Calculated properties

the reaction N2H4* → 2 NH2* on Ru(0001) precovered with 5.9 Cl per nm², 1.02 nm² cell by harmonic transition-state theory on r2SCAN+rVV10//rev-vdW-DF2 (remark: the same calculation in rev-vdW-DF2 missed its lab check on clean surfaces' barriers) -> log10 of the rate constant of the forward reaction in s⁻¹ at 200 °C 7.5, log10 of the rate constant of the forward reaction in s⁻¹ at 300 °C 8.5, log10 of the rate constant of the forward reaction in s⁻¹ at 400 °C 9.2, log10 kb (s⁻¹ per site, unit coverages) at 300 °C -1.7
the reaction Si3H8* → SiH3SiH2SiH2* + H* on Ni-terminated δ-Ni2Si(100) (axes b < a < c) precovered with 5.7 Cl per nm², 1.05 nm² cell by harmonic transition-state theory on optB88-vdW//rev-vdW-DF2 (remark: the same calculation in rev-vdW-DF2 missed its lab check on clean surfaces' barriers; an adsorbed state may be short-lived; it may split as it lands) -> log10 of the rate constant of the forward reaction in s⁻¹ at 200 °C 8.2, log10 of the rate constant of the forward reaction in s⁻¹ at 300 °C 8.7, log10 of the rate constant of the forward reaction in s⁻¹ at 400 °C 9.0
reaction Cu(acac)2* → Cu(acac)* + acac* on Al/Cu-terminated η2-CuAl(001) (axes b < c < a), acac: acetylacetonate by harmonic transition-state theory on r2SCAN+rVV10//rev-vdW-DF2 (remark: the same calculation in rev-vdW-DF2 missed its lab check on barriers; it probably has a faster way to split) -> log10 of the rate constant of the forward reaction in s⁻¹ at 200 °C 8.4, log10 of the rate constant of the forward reaction in s⁻¹ at 300 °C 9.2, log10 of the rate constant of the forward reaction in s⁻¹ at 400 °C 9.7, log10 kb (s⁻¹ per site, unit coverages) at 300 °C 2.3, log10 γ at 300 °C, γ = reaction probability per gas-surface collision 0.0
carbon-depositing step CCCHCC* → CCHCC* + C* on mixed aluminum/ruthenium-terminated RuAl(110) by harmonic transition-state theory on r2SCAN+rVV10//rev-vdW-DF2 (remark: the same calculation in rev-vdW-DF2 missed its lab check on barriers; the slab's lower magnetic state isn't used) -> log10 of the rate constant of the forward reaction in s⁻¹ at 200 °C -4.5, log10 of the rate constant of the forward reaction in s⁻¹ at 300 °C -1.4, log10 of the rate constant of the forward reaction in s⁻¹ at 400 °C 0.8, log10 kb (s⁻¹ per site, unit coverages) at 300 °C -5.2
reaction MoH2Cp2* → MoH2(Cp)* + (Cp)* on Mo(111) by harmonic transition-state theory on optB88-vdW//rev-vdW-DF2 (remark: the same calculation in rev-vdW-DF2 missed its lab check on barriers; an adsorbate's ring lies on the surface, and has nearly left its metal; the barrier may be far too high, as the path may not begin at the reactant's lowest pose; it probably has a faster way to split; no saddle, as the path falls straight to the products) -> log10 of the rate constant of the forward reaction in s⁻¹ at 200 °C -0.4, log10 of the rate constant of the forward reaction in s⁻¹ at 300 °C 2.1, log10 of the rate constant of the forward reaction in s⁻¹ at 400 °C 3.8
elementary step *SiI3 → *SiI2 + *I on the Si/Ti-terminated (131) facet of TiSi2 (C54 structure, a < b < c) by harmonic transition-state theory on RPBE//rev-vdW-DF2 -> log10 of the rate constant of the forward reaction in s⁻¹ at 200 °C 12.0, log10 of the rate constant of the forward reaction in s⁻¹ at 300 °C 12.1, log10 of the rate constant of the forward reaction in s⁻¹ at 400 °C 12.1, log10 kb (s⁻¹ per site, unit coverages) at 300 °C 7.7
surface decomposition Al(CH2CHCH2)* → Al* + CH2CHCH2* on NiAl(100) terminated by aluminum by harmonic transition-state theory on optB88-vdW//rev-vdW-DF2 (remark: the same calculation in rev-vdW-DF2 missed its lab check on barriers; the saddle has no imaginary mode on a rigid slab; the barrier may be too low, as DFT didn't follow the whole path) -> log10 of the rate constant of the forward reaction in s⁻¹ at 200 °C 10.6, log10 of the rate constant of the forward reaction in s⁻¹ at 300 °C 11.2, log10 of the rate constant of the forward reaction in s⁻¹ at 400 °C 11.6, log10 kb (s⁻¹ per site, unit coverages) at 300 °C 3.3
breakup of surface-bound CH2CCHCCH2 into an adsorbed CH2CCCCH2 fragment and one hydrogen adatom on the scandium/silicon-terminated (010) face of ScSi (c the shortest axis, b the longest) by harmonic transition-state theory on r2SCAN+rVV10//rev-vdW-DF2 (remark: the same calculation in rev-vdW-DF2 missed its lab check on barriers) -> log10 of the rate constant of the forward reaction in s⁻¹ at 200 °C -0.9, log10 of the rate constant of the forward reaction in s⁻¹ at 300 °C 1.6, log10 of the rate constant of the forward reaction in s⁻¹ at 400 °C 3.4, log10 kb (s⁻¹ per site, unit coverages) at 300 °C 1.5
elementary step RuH(PF3)2* → RuH(PF3)* + PF3* on Ru/Si-terminated RuSi(110) in the CsCl structure, precovered with 12.3 Si nm⁻², lateral cell area: 0.97 nm² by harmonic transition-state theory on optB88-vdW//rev-vdW-DF2 (remark: the same calculation in rev-vdW-DF2 missed its lab check on clean surfaces' barriers; the surface itself rearranges) -> log10 of the rate constant of the forward reaction in s⁻¹ at 200 °C 2.5, log10 of the rate constant of the forward reaction in s⁻¹ at 300 °C 4.4, log10 of the rate constant of the forward reaction in s⁻¹ at 400 °C 5.8, log10 kb (s⁻¹ per site, unit coverages) at 300 °C 7.6
the reaction CH2C(O)CHC* → CH2CCHC* + O* on Al-terminated Ni2Al3(10-11) by harmonic transition-state theory on RPBE//rev-vdW-DF2 -> log10 of the rate constant of the forward reaction in s⁻¹ at 200 °C -0.2, log10 of the rate constant of the forward reaction in s⁻¹ at 300 °C 2.3, log10 of the rate constant of the forward reaction in s⁻¹ at 400 °C 4.0, log10 kb (s⁻¹ per site, unit coverages) at 300 °C -4.1
reaction Al(C2H5)3* → Al(C2H5)2* + C2H5* on Al-terminated γ-TiAl(110) precovered with 8.8 Cl per nm², lateral cell area: 1.37 nm² by harmonic transition-state theory on optB88-vdW//rev-vdW-DF2 (remark: the same calculation in rev-vdW-DF2 missed its lab check on clean surfaces' barriers; the surface itself rearranges; the layer rearranges into a lower form than its reference; an adsorbed state may be short-lived; counts from the reactant's rearranged layer; the top may be too high, as its layer is in a higher form than the reactant's; the search may have missed a lower arrangement of the layer; may include a further rebuilding of the surface; the layer is metastable; may be too fast, as any rise to the separated fragments isn't counted) -> log10 of the rate constant of the forward reaction in s⁻¹ at 200 °C 6.8, log10 of the rate constant of the forward reaction in s⁻¹ at 300 °C 7.6, log10 of the rate constant of the forward reaction in s⁻¹ at 400 °C 8.2
elementary step CH3OH* → CH2OH* + H* on the Rh(111) surface precovered by 2.5 Me-amd nm⁻², 1.57 nm² cell, Me-amd: N,N'-dimethylacetamidinate by harmonic transition-state theory on rev-vdW-DF2 (remark: this method missed its lab check on clean surfaces' barriers) -> log10 of the rate constant of the forward reaction in s⁻¹ at 200 °C 4.6, log10 of the rate constant of the forward reaction in s⁻¹ at 300 °C 5.8, log10 of the rate constant of the forward reaction in s⁻¹ at 400 °C 6.7, log10 kb (s⁻¹ per site, unit coverages) at 300 °C 6.5